Simulation summary

crystal  system  theory  remark  surface formation energy [J m⁻²]
CaF2-type NiSi2  (111) surface plane, 15.7 Å thick film  WC  doubtful: it includes the strain energy of another functional's geometry  1.19